Calculated properties

BEEF-vdW on rescaled rev-vdW-DF2 geometries predicts that Pt(111) with one Pt atom 4.6 Å below the surface replaced by Mg (remark: the same calculation in rev-vdW-DF2 missed its lab check on pure metals) has a substitution energy of Mg for Pt relative to bulk Mg and bulk Pt of -2.46 eV.
BEEF-vdW on rescaled rev-vdW-DF2 geometries predicts that one As-for-Al substitution 2.3 Å deep in θ-CuAl2(001) with Al termination (remark: the same calculation in rev-vdW-DF2 missed its lab check on pure metals; metastable, as the impurity lies lower away from the site) has an E_subst for As replacing Al, with μ(As) = E(AsH3, gas) − (3/2)E(H2, gas) and μ(Al) = E(solid Al) per atom of -0.06 eV and an E_segr from a like site at 4.7 Å depth to this site (negative if exothermic) of 0.05 eV.
r²SCAN+rVV10 on rescaled rev-vdW-DF2 geometries predicts that Al in place of one Si atom 4.2 Å below the Ru/Si-terminated CsCl-type RuSi(110) surface (remark: the same calculation in rev-vdW-DF2 missed its lab check on pure metals) has a substitution energy of Al for Si relative to bulk Al and bulk Si of -0.59 eV.
rev-vdW-DF2 gives Mo(111) with one Mo atom 2.5 Å below the surface replaced by Ga (remark: this method missed its lab check on pure metals) an E_subst for Ga replacing Mo, with μ(Ga) = E(GaH3, gas) − (3/2)E(H2, gas) and μ(Mo) = E(solid Mo) per atom of -1.09 eV and an E_segr from a like site at 5.2 Å depth to this site (negative if exothermic) of 0.06 eV.
r²SCAN+rVV10 on rescaled rev-vdW-DF2 geometries predicts that Br in place of one Si atom 0.6 Å below the Ni-terminated δ-Ni2Si(100) surface (axes b < a < c, Br relaxes off the site) (remark: the same calculation in rev-vdW-DF2 missed its lab check on pure metals; the clean slab may be magnetic) has a ΔE for host + HBr(g) → host with Br replacing one Si + ½ H2(g) + Si(s) of 0.14 eV.
RPBE on rescaled rev-vdW-DF2 geometries gives Ni in place of one Ir atom 0.6 Å below the Si-terminated IrSi(011) surface (axes b < a < c) (remark: the same calculation in rev-vdW-DF2 missed its lab check on pure metals) an energy change on replacing one Ir with Ni (solid Ir and ferromagnetic solid Ni reservoirs) of 0.08 eV and an E_segr from a like site at 3.5 Å depth to this site (negative if exothermic) of 0.02 eV.
RPBE on rescaled rev-vdW-DF2 geometries predicts that Cu(110) with one Cu atom 1.2 Å below the surface replaced by Ga (remark: the same calculation in rev-vdW-DF2 missed its lab check on pure metals) has an E_subst for Ga replacing Cu, with μ(Ga) = E(GaH3, gas) − (3/2)E(H2, gas) and μ(Cu) = E(solid Cu) per atom of -1.62 eV and an E_segr from a like site at 3.7 Å depth to this site (negative if exothermic) of -0.12 eV.
r²SCAN+rVV10 on rescaled rev-vdW-DF2 geometries predicts that chlorine replacing one host atom in the outermost plane of the palladium (111) surface (Cl relaxes off the site) (remark: the same calculation in rev-vdW-DF2 missed its lab check on pure metals) has a ΔE for host + HCl(g) → host with Cl replacing one Pd + ½ H2(g) + Pd(s) of -0.23 eV and an E_segr from a like site at 4.5 Å depth to this site (negative if exothermic) of -2.35 eV.